According to r2SCAN+SOC, InGa₅P₃As₃ (P3m1) has a hole conductivity effective mass (directional harmonic mean) of 0.223 m0. At the PBEsol level, SrZn₂AlSi (I4mm) shows a density of electronic states g(E) within roughly 0.2 eV on either side of the Fermi level of 0.227 states/eV per atom, a Voigt–Reuss–Hill shear modulus of 49.06 GPa, a Young's modulus (Voigt–Reuss–Hill average) of 118.0 GPa, a C11 of 120.3 GPa, a C12 of 28.67 GPa and a C13 of 41.14 GPa. At the LDA level, ordered Ge₀.₆₂₅Si₀.₃₇₅ (Amm2) shows a formation enthalpy of 0.01 eV/atom. According to PBEsol, MgYPdGa (F-43m) has a lowest optical-branch frequency at the BZ center (negative for an imaginary mode) of 84.09 cm-1 and an average distance an electron travels between collisions at room temperature of 3.983 nm. According to LDA, Ti₂Ge (P4/nmm) has a density of electronic states g(E) within roughly 0.2 eV on either side of the Fermi level of 0.843 states/eV per atom. According to PBEsol, Mn₂CoB₂ (Cmmm) has a density of electronic states g(E) within roughly 0.2 eV on either side of the Fermi level of 0.816 states/eV per atom, a DOS spin polarization near EF of 0.58 %, a Voigt–Reuss–Hill shear modulus of 155.6 GPa, a Young's modulus (Voigt–Reuss–Hill average) of 382.0 GPa, a maximum spin magnetic moment on a single atom of 1.732 Bohr magnetons and a Poisson's ratio (Voigt–Reuss–Hill average) of 0.228. According to HSE06, Li2HfIn3 (P4/mmm) has a theoretical VBM–CBM gap of 0.00 eV. At the PBEsol level, Zr₂AlC MAX phase (P6₃/mmc) shows an intrinsic resistivity at 300 K of 19.3 micro-ohm cm. According to SevenNet-0 (machine-learned potential), LuZnGa2 (P4/mmm) has a Voigt–Reuss–Hill shear modulus of 26.68 GPa, a Young's modulus (Voigt–Reuss–Hill average) of 70.76 GPa, a C11 of 93.14 GPa, a C12 of 58.12 GPa, a C13 of 52.86 GPa and a C33 of 97.21 GPa. At the v2-sregTM level, ordered Zn₀.₂₅Cd₀.₇₅Te (Pmm2) shows a theoretical smallest direct gap of 1.104 eV. At the PBEsol level, Ni₄LiSb (C2/m) shows a bulk modulus B of 156 GPa. At the AM05 level, Ta2Pd (I4/mmm) (remark: without LO-TO splitting) shows a highest Γ-point phonon frequency of 174 cm-1. At the MACE-MPA-0+D3(BJ) (machine-learned potential) level, Cs₂LiSb (F4̄3m) (remark: without LO-TO splitting) shows a highest Γ-point phonon frequency of 140 cm-1. At the HSE06 level, Ta3Pt (Pm-3n) (remark: doubtful: the average over energy may be far from the value at the Fermi level itself, and can even change the other way) shows a density of electronic states g(E) within roughly 0.4 eV on either side of the Fermi level of 0.799 states/eV per atom. At the WC level, ordered Hf₀.₅Zr₀.₅O₂ (Cmmm) (pressurized to 12 GPa) shows a theoretical smallest direct gap of 3.768 eV. According to BEEF-vdW, MgC2 (P42/mnm) has a lowest optical-branch frequency at the BZ center (negative for an imaginary mode) of -79.52 cm-1.